Simulation summary

Within PET-OMat-S (machine-learned potential), AsIn$_{4}$P$_{3}$ (space group Cm) is found to have a VRH shear modulus G of 29.57 GPa, a VRH-averaged elastic modulus E of 75.25 GPa, a Poisson's ratio from the Hill-averaged bulk and shear moduli of 0.273, an empirically estimated Vickers hardness of 4.465 GPa, a longitudinal acoustic velocity (polycrystalline average) of 4.446 km s⁻¹ and a transverse elastic wave velocity in the polycrystal of 2.486 km s⁻¹.